DFT results

When TiPbS₃ (space group R3m) (under uniaxial strain of +2% in the [11-20] direction) is calculated with rev-vdW-DF2, the unit-cell parameter c is 29.46 Å, the volumetric mass density is 5.241 g/cm3, the mean nearest-neighbor separation is 2.531 Å, the shortest Pb nearest-neighbour distance is 2.636 Å, the largest Pb–ligand distance in the first coordination shell is 2.642 Å and the average transverse strain is -0.564 %. As measured, unstrained TiPbS3 (tetragonal) has a density of 5.74 g/cm³ (calculated from X-ray cell). We ran DFT (PBE) on Pb2ZrTiO6 (space group P4mm) (remark: doubtful) and found that its unit-cell parameter c is 9.022 Å.